When W3Pt in #221 (on the lattice of Ni3Pt) is calculated with PBE, the density of states within about 0.2 eV of the Fermi level is 0.592 states/eV per atom, the mean Fermi velocity is 8.214 10⁵ m/s, the shear modulus (Hill average) is 291.1 GPa, the Young's modulus (Hill average) is 782.0 GPa, the elastic constant C11 is 1030 GPa and the elastic constant C12 is 733.7 GPa.
When PbSrCuO3 in #44 (on the lattice of BaSrCuO3) is calculated with LDA, the density of states within about 0.2 eV of the Fermi level is 0.124 states/eV per atom.
We ran revPBE on AuLi2AsTe4 in #111 (-2.4% biaxial strain in the (110) plane, other dimensions held) and found that its density of states within about 0.2 eV of the Fermi level is 0.329 states/eV per atom.
When rocksalt NbC (-4.5% biaxial strain in the (111) plane, other dimensions held) is calculated with r2SCAN, the density of states within about 0.2 eV of the Fermi level is 0.323 states/eV per atom, the mean Fermi velocity is 8.951 10⁵ m/s, the energy relative to the unstrained cell is 118.4 meV/atom and the mean in-plane stress, positive in tension is -40.66 GPa.
When RhPt in R-3m (+1.2% shear strain between [1-100] and [11-20]) is calculated with r2SCAN, the density of states within about 0.2 eV of the Fermi level is 1.641 states/eV per atom, the mean Fermi velocity is 4.395 10⁵ m/s, the energy relative to the unstrained cell is 0.604 meV/atom and the shear stress is 1.149 GPa.
We ran PBEsol on A15 Mo3Ir (-1.2% biaxial strain in the (001) plane) and found that its density of states within about 0.2 eV of the Fermi level is 1.141 states/eV per atom, its energy relative to the unstrained cell is 8.413 meV/atom and its mean in-plane stress, positive in tension is -7.633 GPa.
We ran PBEsol on FePt2Ni in P4/mmm (at 4.5 GPa) and found that its density of states within about 0.2 eV of the Fermi level is 0.795 states/eV per atom, its mean Fermi velocity is 3.550 10⁵ m/s, its spin polarisation near the Fermi level is -54.70 % and its largest spin moment on one atom is 3.220 μB.
When Sc2SeTe2 in R-3m is calculated with LDA (remark: doubtful), the density of states within about 0.2 eV of the Fermi level is 0.141 states/eV per atom.
We ran SCAN on LiTiAg2 in #225 and found that its density of states within about 0.2 eV of the Fermi level is 0.893 states/eV per atom and its mean Fermi velocity is 3.421 10⁵ m/s.
When TiAl in #187 (at 4 GPa) is calculated with AM05, the density of states within about 0.2 eV of the Fermi level is 1.201 states/eV per atom and the mean Fermi velocity is 3.046 10⁵ m/s.
When Li4In2GaAs in #166 is calculated with PBE, the density of states within about 0.2 eV of the Fermi level is 0.308 states/eV per atom.
We ran PBE on AgY2Ge2 in #127 (on the lattice of MgY2Ge2) and found that its density of states within about 0.2 eV of the Fermi level is 0.543 states/eV per atom.
We ran LAK on Ir4GeSi3 in Pm and found that its density of states within about 0.2 eV of the Fermi level is 0.440 states/eV per atom.
When CuAl3 in P4/mmm is calculated with WC, the density of states within about 0.2 eV of the Fermi level is 0.293 states/eV per atom and the energy relative to the Cmmm structure is -57.44 meV/atom.
We ran revTPSS on D022 TaNi3 and found that its density of states within about 0.2 eV of the Fermi level is 0.390 states/eV per atom and its mean Fermi velocity is 4.261 10⁵ m/s.
We ran r2SCAN on CoNi4Al5 in #123 and found that its density of states within about 0.2 eV of the Fermi level is 0.444 states/eV per atom.
When Ti4AlGeC2 in #187 is calculated with LDA, the density of states within about 0.2 eV of the Fermi level is 0.381 states/eV per atom.
When Zr3CN in #161 is calculated with LDA (VWN), the density of states within about 0.2 eV of the Fermi level is 0.746 states/eV per atom.
When CdHg2Se2Te in #44 (on the lattice of CdPb2Se2Te) is calculated with PBE, the density of states within about 0.2 eV of the Fermi level is 0.467 states/eV per atom.
When Ta2NbPN2 in Pm is calculated with vdW-DF-cx, the density of states within about 0.2 eV of the Fermi level is 0.240 states/eV per atom.
We ran PBEsol on MnFe3Pt2Pd2 in #47 (-2.4% uniaxial strain along [100]) and found that its density of states within about 0.2 eV of the Fermi level is 1.066 states/eV per atom, its spin polarisation near the Fermi level is -38.72 % and its largest spin moment on one atom is 3.117 μB.
When CaHgAs in #194 is calculated with LDA, the density of states within about 0.2 eV of the Fermi level is 0.401 states/eV per atom.
We ran LAK on Pt2NiCu3 in Cm (remark: doubtful: the average over energy may be far from the value at the Fermi level itself, and can even change the other way) and found that its density of states within about 0.2 eV of the Fermi level is 0.660 states/eV per atom.
When NbW3 in #123 is calculated with PBEsol, the density of states within about 0.2 eV of the Fermi level is 0.378 states/eV per atom and the mean Fermi velocity is 8.031 10⁵ m/s.
When GdZnTl in P63/mmc is calculated with PBE+U (remark: doubtful), the density of states within about 0.2 eV of the Fermi level is 0.458 states/eV per atom and the spin polarisation near the Fermi level is -13.32 %.
We ran PBEsol on siderite (FeCO3) (-0.8% biaxial strain in the (0001) plane) and found that its density of states within about 0.2 eV of the Fermi level is 0.919 states/eV per atom, its spin polarisation near the Fermi level is -100 %, its largest spin moment on one atom is 3.384 μB, its energy relative to the unstrained cell is 0.975 meV/atom and its mean in-plane stress, positive in tension is -1.999 GPa. Experiment gives unstrained FeCO3 (calcite type, R-3c) an ordered moment of 5 μB (for Fe, neutron diffraction).
When Ga in Fm-3m is calculated with LAK, the density of states within about 0.2 eV of the Fermi level is 0.371 states/eV per atom and the mean Fermi velocity is 16.83 10⁵ m/s.
We ran vdW-DF-cx on ordered NiSe0.5S0.5 in #187 and found that its density of states within about 0.2 eV of the Fermi level is 0.658 states/eV per atom and its mean Fermi velocity is 3.636 10⁵ m/s.
We ran rev-vdW-DF2+U on ZnCdO2 in P4/mmm (+3.6% biaxial strain in the (100) plane) and found that its density of states within about 0.2 eV of the Fermi level is 0.087 states/eV per atom, its energy relative to the unstrained cell is 21.07 meV/atom and its mean in-plane stress, positive in tension is 8.096 GPa.
We ran PBE+SOC on TiSeN2S in #119 and found that its density of states within about 0.2 eV of the Fermi level is 0.611 states/eV per atom.
We ran PBEsol on simple cubic Bi in Pm-3m and found that its density of states within about 0.2 eV of the Fermi level is 0.536 states/eV per atom and its mean Fermi velocity is 17.15 10⁵ m/s.
When MnFeCo3Pd3 in #99 is calculated with RPBE, the density of states within about 0.2 eV of the Fermi level is 0.939 states/eV per atom, the spin polarisation near the Fermi level is -64.16 % and the largest spin moment on one atom is 3.744 μB.